DFT results

wurtzite AlN, substitutional W on the Al site (W(Al)), charge +1, 2 unpaired electrons; DFT (r2SCAN); on-site force constant of W (softest direction) 16.1 eV/Å²; on-site force constant of W (intermediate direction) 33.8 eV/Å²; on-site force constant of W (stiffest direction) 33.8 eV/Å²